- zincite (zinc(II) oxide): DFT-PBE (remark: doubtful: it includes the strain energy of another functional's geometry) formation energy -1.41 eV per atom; vs measured: formation enthalpy -348.28 kJ/mol, or -1.8048 eV/atom (298.15 K)
- Y2Hf2O7 (yttrium hafnate) (C2/m, monoclinic): DFT-PBEsol formation energy -3.51 eV per atom
- indium gallium aluminum phosphide InGaAlP3 (P3m1, trigonal): DFT-PBE formation energy -0.40 eV per atom
- delafossite CoO2Pd (R-3m, rhombohedral): DFT-PBE formation energy -0.84 eV per atom
- C7Si6Sn (R3m, rhombohedral): DFT-PBEsol formation energy -0.04 eV per atom
- Ga3Al3As2N4 (Cm): DFT-PBEsol formation energy -0.67 eV per atom
- cadmium zinc telluride Cd3ZnTe4 (Cm, monoclinic): revPBE+D3(BJ) (remark: doubtful: it includes the strain energy of another functional's geometry) formation energy -0.28 eV per atom
- tin silicide SnSi2 (I4_1/amd, tetragonal): PET-OMAD-S (machine-learned potential) formation energy 0.19 eV per atom